According to HSE06 with spin–orbit coupling, AuIrSe2 (R-3m, rhombohedral) has a 900 K thermoelectric power (TEP) without doping of -477 μV K⁻¹.

At the HSE06 with spin–orbit coupling level, CdZnO2 (P-4m2) shows a 900 K thermoelectric power (TEP) without doping of -603 μV K⁻¹.